Calculated properties

At the r²SCAN+D4 level, orthorhombic LaTe₂S in Cmcm, no. 63 (remark: doubtful: it includes the strain energy of another functional's geometry) shows a formation energy from the elements of -1.5 eV per atom.
At the rev-vdW-DF2 level, the (11-20) surface of hexagonal TaSnSe₂ in P6₃/mmc, no. 194 (d_slab = 8.5 Å) shows a vacuum work function of 4.4 eV.
At the DFT-PBEsol level, orthorhombic Rh₃In in Pmmn, no. 59 shows a formation energy from the elements of -0.1 eV per atom.
At the DFT (r2SCAN) level, the (0001) surface of hexagonal Ni₃Fe in P6₃/mmc, no. 194 (d_slab = 8.0 Å) shows a surface energy per unit area of 2.2 J/m^2.